Formula & Space group & Case & Theory & Electron effective mass [m0] \\
\hline
Mg$_2$GeSiO$_6$ & Cc, No. 9 & uniaxial strain ∥ [010]: +2.4% & r²SCAN & 0.46 \\
magnesium germanium nitride (MgGeN$_2$) & P2$_1$/c, No. 14 & (010) biaxial strain, ε = +2% & revTPSS & 0.23 \\